DFT results

With r²SCAN on r²SCAN+rVV10 geometries, we obtain for the reaction Si-H + H2O → Si-OH + H2 of one molecule with one Si-H bond in a-Si:H with 10 at.% H (H12Si108 model) (at one 1.5 Å bond picked for a low transition state, with the attacked Si bonded to H at 1.50, Si at 2.30, Si at 2.32 and Si at 2.32 Å, and the leaving H to 1 Si) (remark: the same calculation in r2SCAN+rVV10 missed its lab check on reaction energies; a learned potential made the glass; some cells of the glass have a lower form) a reaction energy (from the free gas and the empty glass, with the by-product removed to the gas, negative if favourable) of -0.68 eV.
With optB88-vdW//r²SCAN+rVV10, we obtain for the reaction OH* + EtSH → SEt* + H2O (EtSH = ethanethiol) on amorphous SiO2 film surface with an areal OH density of 4.1/nm² (1.45 nm² cell) (remark: not checked against measurements; one patch of a glass that a learned potential made; the slab has a lower form) a reaction energy (from the separated reactants to the adsorbed products) of 0.22 eV, a reaction energy (from the separated reactants to the separated products) of 0.36 eV and a desorption energy of the gaseous product of 0.13 eV.